DFT results

Calculations on Ba<sub>4</sub>Al<sub>6</sub>O<sub>13</sub> (R32) with DFT-r2SCAN yield an equilibrium morphology flatness of 1.86 and a nanoparticle formation energy (size 5 nm) of -3.147 eV/atom. With DFT-r2SCAN, we obtain for Sc<sub>5</sub>ZrN<sub>4</sub> (C2/m) an incompressibility of 150 GPa. With DFT-r2SCAN, we obtain for La<sub>5</sub>PdTe<sub>4</sub> (I4/m) a D<sub>calc</sub> of 6.55 g/cm^3, a formation energy with respect to competing phases of 34 meV atom⁻¹, a cohesive energy per atom of 4.89 eV/atom and an electronic density of states at the Fermi level N(E<sub>F</sub>) of 0.80 per eV per atom. Calculations on calcium strontium orthosilicate (Pnma) with DFT-HSE06 yield a calculated E<sub>g</sub> (direct) of 5.81 eV, a calculated electronic band gap E<sub>g</sub> with SOC included of 5.72 eV, a D<sub>calc</sub> of 3.48 g/cm^3 and a formation energy with respect to competing phases of -7 meV atom⁻¹. In the lab, SrCaSiO4 (α'L, Pna21) shows a density of 3.946 g/cm³ (X-ray density). With HSEsol, we obtain for La3ThW6O24 (P1) an average volume per atom of 14.6 Å3/atom. With r²SCAN+rVV10, we obtain for Lu6Mg3O2N2Se6F2 (P-1) a D<sub>calc</sub> of 7.63 g/cm^3, a formation energy with respect to competing phases of 44 meV atom⁻¹ and a cohesive energy per atom of 5.67 eV/atom. Calculations on Mo<sub>2</sub>Mn<sub>6</sub>Si<sub>2</sub>B<sub>3</sub> (Pmmn) with DFT-r2SCAN yield a magnetic moment of 0.00 μ_B/atom. With DFT-r2SCAN, we obtain for Ga3SbAs2 (Cmc21) a magnetic moment of 0.00 μ_B/atom. Calculations on LiLaAg<sub>15</sub>Ga<sub>8</sub>Al<sub>7</sub>Se<sub>32</sub> (P1) with HSEsol yield a calculated bandgap energy of 1.76 eV. With DFT-r2SCAN, we obtain for HfRe<sub>3</sub>N<sub>6</sub> (P6<sub>3</sub>/mcm) (rich: N) a γ (most stable face and termination, N-rich limit) of 1.68 J/m². With DFT-r2SCAN, we obtain for B2 strontium oxide a r2SCAN-calculated ε<sub>inf</sub> of 4.09. Measurements on SrO (Fm-3m) find an electronic permittivity of 3.31 (square of refractive index, labelled sodium D line). Calculations on Cs<sub>2</sub>BeSiTe<sub>4</sub> (C2) with DFT-r2SCAN yield a formation energy from the elements of -0.76 eV/atom. Calculations on Cs<sub>2</sub>SrF<sub>4</sub> (Pbam) with DFT-r2SCAN yield a rigidity modulus of 11 GPa and an elastic modulus (E) of 30 GPa. With DFT-r2SCAN, we obtain for the alpha-cristobalite silica(101) surface an ionization potential of 7.62 eV. Experiment gives SiO2 (amorphous) an ionisation energy of 9.4 eV. Calculations on the (130) surface of HfIrZn (Cmcm) with DFT-r2SCAN yield a surface formation energy of 1.77 J/m². Calculations on K<sub>2</sub>Ba<sub>3</sub>F<sub>8</sub> (P-3m1) with r²SCAN+rVV10 yield an average volume per atom of 20.4 Å3/atom. With DFT-r2SCAN, we obtain for LiAg<sub>3</sub>Mg<sub>4</sub>Zn<sub>4</sub>Al<sub>4</sub>O<sub>16</sub> (C2/m) a calculated bandgap energy of 2.17 eV. Calculations on the ordered PbZr<sub>0.2</sub>Ti<sub>0.8</sub>O<sub>3</sub>(150) surface (Cmm2) with DFT-r2SCAN yield an ionization potential of 5.58 eV. With DFT-r2SCAN, we obtain for the A15 niobium-germanium(100) surface a surface formation energy of 2.18 J/m². With DFT-r2SCAN, we obtain for the Fe<sub>2</sub>Co(01-12) surface (P-3m1) a work function of 4.88 eV. Calculations on Ta<sub>3</sub>AuC<sub>2</sub>Sb (P2<sub>1</sub>/m) with DFT-PBEsol yield an incompressibility of 184 GPa. With DFT-r2SCAN, we obtain for the Hf<sub>2</sub>ZrTa<sub>2</sub>FeOs<sub>6</sub>Ir<sub>3</sub>Al<sub>5</sub>(1-21) surface (P1) (no spin) (remark: may be polar) a surface formation energy of 2.81 J/m². With r²SCAN+rVV10, we obtain for the MgScInS<sub>4</sub>(010) surface (P2/c) a surface formation energy of 0.99 J/m². With r²SCAN+rVV10, we obtain for the Ba<sub>4</sub>Sb<sub>2</sub>Te(11-2) surface (Cc) (remark: may be polar) a surface formation energy of 0.65 J/m².